* clean Pt(111), reaction Ru(PhEt)(Et-chd) → C16H21Ru* + H* (by C-H scission; Ru(PhEt)(Et-chd) = (1-ethyl-1,4-cyclohexadiene)(ethylbenzene)ruthenium), 1.07 nm² cell, gas at 10 Pa: transition-state theory on rev-vdW-DF2//r²SCAN+rVV10 (remark: this method missed its lab check on sticking probabilities; assumes that the H is carried off; crowded by its periodic images; its electronic state is in doubt; the adsorbed molecule has a nearly broken bond; with estimated vibrations) base-10 logarithm of the per-site net rate in s⁻¹ at 150 °C, assuming no competing reactions 2.4, base-10 logarithm of the per-site net rate in s⁻¹ at 250 °C, assuming no competing reactions 4.0, base-10 logarithm of the per-site net rate in s⁻¹ at 350 °C, assuming no competing reactions 4.1, base-10 logarithm of the per-site net rate in s⁻¹ at 450 °C, assuming no competing reactions 4.0
* tetragonal (P42/nmc) HfO2 co-doped with 6.25 at.% Si and 6.25 at.% Ce (cation basis), stress-free, one quasi-random Hf28Si2Ce2O64 cell: LDA (remark: not checked against measurements; the tetragonal cell is distorted, and is tetragonal only on average) theoretical bandgap (counting any defect levels) 2.15 eV
* gas-phase dissociative ionization e⁻ + SiH(OMe) → SiH + OCH3⁺ (rearranged) + 2 e⁻: ωB97M-V//ωB97X-D3(BJ) (remark: not checked against measurements) thermodynamic threshold energy at 0 K 11.84 eV
* O-adsorbed Rh(100) (θ = 7.0 O/nm², initially adsorbate-free surface), reaction 1/2 O2(g) → O(surface), 1.15 nm² cell: rev-vdW-DF2//r²SCAN+rVV10 (remark: r2SCAN+rVV10 missed its lab check) average reaction energy from zero to this coverage -2.06 eV, avg. reaction energy, initial coverage 3.5 nm⁻², final coverage as stated -1.91 eV
* free-standing monolayer 1T-PtS2: HSE06 (remark: such values missed their lab check) energy of the top of the valence band, referenced to the vacuum level -7.02 eV
* surface reaction CHCC_ads → CHC_ads + C_ads over Ru(10-11): RPBE//rev-vdW-DF2 (remark: not checked against measurements) reaction energy for separately adsorbed reactants and products -0.79 eV
* gas-phase reaction [Pb(NMe2)2]2 → 2 Pb(NMe2)2: a collision-limit estimate on ωB97M-V//PBE0-D3(BJ) (remark: not checked against measurements) log10(k∞,max/s⁻¹) at 200 °C 3.8, log10(k∞,max/s⁻¹) at 300 °C 6.7, log10(k∞,max/s⁻¹) at 400 °C 8.7
* pristine RuAl(110), Cl atom (in ClSi; bonded to Si) of reacted Si2Cl6 (split into Cl3Si2 (on Ru) and 3 × Cl (on Al and Ru)), coverage 1.00 per nm²: RPBE ΔSCF on r²SCAN+rVV10 geometries (remark: not checked against measurements; other products may be lower) chemical shift of the chlorine 2p3/2 binding energy relative to chlorine bonded to silicon in Si2Cl6 vapour, corrected by adding the work function of the adsorbate-free surface -2.36 eV
* isolated neutral Ag–Hf atom pair, lowest electronic state found, head-on collision, by centre-of-mass energy: scalar-relativistic CCSD(T) (remark: not checked against measurements; lacks spin-orbit coupling, which matters here) apsis of the collision at 1 eV 2.067 Å, apsis of the collision at 3 eV 1.928 Å, apsis of the collision at 10 eV 1.700 Å, apsis of the collision at 30 eV 1.457 Å, apsis of the collision at 100 eV 1.187 Å
* wurtzite Al0.75Sc0.25N with 16.7% Ga on the cation sublattice, (0001) film at +1% biaxial strain, one quasi-random Al28Sc12Ga8N48 cell, uniform polarization reversal through the layered hexagonal structure: PBEsol Psp (half the switching charge along c) 112.3 μC/cm2
* oxygen-vacancy–nitrogen complex near the interface of an amorphous Al2O3 film on amorphous InGaZn4O7, 0.2 Å into the amorphous InGaZn4O7 from interface 2: HISS (remark: one site in one model; a lower structure may be missing; not checked against measurements) energy required to remove the N atom to a free neutral atom at fixed defect charge +2 2.75 eV
* pristine Mo(110) compared to a-SiO2 with a surface OH density of 4.1 per nm², initial uptake of HfCl4 after the inhibitor acetylacetone (enol) (100 Pa; a layer with a one-molecule gap in each cell wherever it stays), precursor at 10 Pa: transition-state theory on r²SCAN+rVV10 (no better than guessing on published processes) (remark: this method missed its lab check on sticking probabilities; first steps on ideal surfaces, not a film's selectivity; one patch of a glass that a learned potential made; the slab has a lower form; this approach missed its lab check on selectivity; uptake on Mo(110) may be too low) decadic logarithm of the uptake rate ratio r(Mo(110))/r(SiO2) at 150 °C 0.0